DFT results

1. Nb2Gd2PO7 (P1), distant dopant pair: HISS computed widest gap near the Fermi level 2.592 eV, computed gap between filled and empty levels 2.592 eV, net spin moment of the cell 28 μB, largest spin moment on one atom 6.941 μB
2. GaNiSc2 (P4/mmm): DFT (PBEsol) lowest optical phonon at the zone centre (negative if imaginary) 103.9 cm⁻¹
3. Ni7GaP2 (I4/mmm), (100) surface, 7.2 Å film: hybrid DFT (HSE06) computed band gap 0.0 eV
4. Al3BP3As (Pmm2): PET-OMAD-S (machine-learned potential) energy of formation -0.3 eV per atom
5. HfAuAl (P63/mmc), neutral Au interstitial, 36-atom cell, from the pure elements: PET-OMat-S (machine-learned potential) (remark: doubtful: the cell's symmetry or starting geometry may have kept it from a lower structure) defect formation energy 3.1 eV
6. NaCl-type CdSe, In atom occupying a Cd lattice site, substituted fraction x = 1/27: DFT (r2SCAN) computed gap between filled and empty levels 0.000 eV
7. Ca3SeC3 (P-6m2), (11-20) surface, 6.1 Å film: sX-LDA computed band gap 0.3 eV
8. Sc4S5Se (C2/m), (010) face, 5.5 Å thick film: N12-SX computed smallest direct gap 1.537 eV
9. CuZn2Al (Pmmn), (100) surface, 4.3 Å film: DFT-LDA work function 4.3 eV
10. Ga3VNb4 (I4/mcm): DFT (PBEsol) lowest optical phonon at the zone centre (negative if imaginary) 79.89 cm⁻¹
11. Co6Sc2B (Fm-3m), neutral Co antisite on the B site, 36-atom host supercell, chemical potentials taken from the elemental phases: hybrid DFT (HSE06) (remark: doubtful: it includes the strain energy of another functional's geometry) defect formation energy -8.2 eV
12. PtRu6Nb5 (Immm), (001) face, 12.7 Å thick film: DFT (r2SCAN) work function 4.6 eV
13. Sr4SbTe3 (Pm-3m): DFT (r2SCAN) density of states within about 0.4 eV of the Fermi level 0.535 states/eV per atom
14. NbTaCAs (P-3m1), Sn atom occupying an As lattice site, substituted fraction x = 1/8: hybrid DFT (HSE06) density of states within about 0.4 eV of the Fermi level 0.271 states/eV per atom
15. high-temperature BaGeO3, (100) face, 9.1 Å thick film: HSE12 ionization potential 6.7 eV
16. Y6Ge2As3Se (P-1): DFT-LDA density of states within about 0.4 eV of the Fermi level 0.372 states/eV per atom
17. Ga3B3NAs5 (P2), neutral vacant B site (next to 4 As), 24-site supercell: DFT (r2SCAN) computed gap between filled and empty levels 0.000 eV
18. Nb2YGdO8 (I-4m2): DFT (PBEsol) computed band gap 3.8 eV
19. Ti2As (Pnma), (001) face, 12.2 Å thick film: DFT (r2SCAN) work function 4.0 eV
20. NbZr2HfN4 (P4/mmm), Na atom occupying a Zr lattice site, substituted fraction x = 1/8: DFT (r2SCAN) lattice constant a 3.199 Å, lattice constant c 9.058 Å, mean distance from the doped site to its 6 nearest neighbours 2.299 Å, change in volume per atom -0.388 %
21. SnMnTl2Te4 (I-42m): optB88-vdW (remark: not the ground state; doubtful: it includes the strain energy of another functional's geometry) energy of formation -0.2 eV per atom
22. VTi3C3 (Cmcm), neutral Ti interstitial, 28-atom host supercell, chemical potentials taken from the elemental phases: DFT (PBEsol) defect formation energy 2.2 eV
23. Cu2NaK3P2 (Pm): HSEsol computed widest gap near the Fermi level 1.642 eV, computed gap between filled and empty levels 1.642 eV
24. hexagonal perovskite CoRbCl3: DFT (PBEsol) volume 24 Å³ per atom
25. Bi2SnCd (I-42d): PET-OMAD-S (machine-learned potential) energy of formation 0.1 eV per atom
26. Ga2Ni3Mn (P-3m1), (10-10) face, 10.5 Å thick film: DFT-LDA (remark: doubtful: it includes the strain energy of another functional's geometry) surface energy 2.3 J/m²
27. YCaNaF6 (P3), neutral F interstitial, 27-site supercell: DD-RSH-CAM computed gap between filled and empty levels 9.106 eV, net spin moment of the cell 1 μB, largest spin moment on one atom 0.820 μB
28. Sc6TeSe (Amm2): DFT (r2SCAN) mean distance from Te to its 8 nearest neighbours 2.931 Å
29. AlIn2Sc2N5 (R-3m), Ti atom occupying a Sc lattice site, substituted fraction x = 1/8: HSE12 (remark: doubtful: a missing or small moment may come from starting with too little spin, or none) computed widest gap near the Fermi level 2.284 eV, net spin moment of the cell 0.000 μB, largest spin moment on one atom 0.000 μB
30. Sc3CaLi4 (Cmmm): PET-OMAD-S (machine-learned potential) energy of formation 0.2 eV per atom
31. ZnTe (P-3m1), neutral Zn interstitial, 36-site supercell: r²SCAN+D3(BJ) computed gap between filled and empty levels 0.000 eV
32. ZrCu4S4 (I-42m), (001) face, 21.4 Å thick film: DFT-LDA ionization potential 5.9 eV